Q: What does r²SCAN+rVV10 give for Ta4Os2NiPdSn4 (I-4) (+3% biaxial strain in the (001) plane, other dimensions held) (remark: doubtful)?
A: The hole mass (harmonic mean over directions) is 0.845 m_e.

Q: What does r2SCAN meta-GGA give for Cu4Hf2Se5S (Pm)?
A: The hole mass (harmonic mean over directions) is 0.396 m_e and the median energy of the optical transitions is 3.744 eV.

Task: estimate the optB88-vdW result for calcium dicarbide (I4/mmm) (+4.5% biaxial strain in the (001) plane).
Answer: hole mass (harmonic mean over directions) 2.310 m_e, energy relative to the unstrained cell 22.64 meV/atom and mean in-plane stress, positive in tension 4.531 GPa

Q: What does r2SCAN meta-GGA give for AlB4N5 (I-4) (+1.5% uniaxial strain along [001])?
A: The hole mass (harmonic mean over directions) is 0.594 m_e, the energy relative to the unstrained cell is 2.455 meV/atom and the uniaxial stress, positive in tension is 8.235 GPa.

Task: estimate the DFT-LDA result for GeClBr (C2/m) (at 6 GPa).
Answer: hole mass (harmonic mean over directions) 0.756 m_e

Task: estimate the PBEsol+D3(BJ) result for Cu2InAlS2Se2 (P1) (at 6 GPa).
Answer: hole mass (harmonic mean over directions) 0.419 m_e

Task: estimate the SCAN result for BaAlInPo4 (P4222).
Answer: hole mass (harmonic mean over directions) 0.203 m_e

Q: What does DFT (PBEsol) give for In2AlSb3 (Imm2) (remark: doubtful: the gap is so narrow that the bands may be inverted)?
A: The hole mass (harmonic mean over directions) is 0.044 m_e.

Task: estimate the rVV10 result for C6H4F8N2O6 (P-1) (remark: doubtful).
Answer: hole mass (harmonic mean over directions) 8.966 m_e

Task: estimate the DFT (PBEsol) result for Ba2ScBiPb2O9 (Cmmm) (on the lattice of Ba2ScBiTi2O9) (remark: doubtful).
Answer: hole mass (harmonic mean over directions) 0.818 m_e

Q: What does r2SCAN meta-GGA give for K2SI3Br3 (Fmm2) (remark: doubtful)?
A: The hole mass (harmonic mean over directions) is 0.805 m_e.

Task: estimate the TASK result for HfO2 (Pmn21) (remark: doubtful).
Answer: hole mass (harmonic mean over directions) 2.542 m_e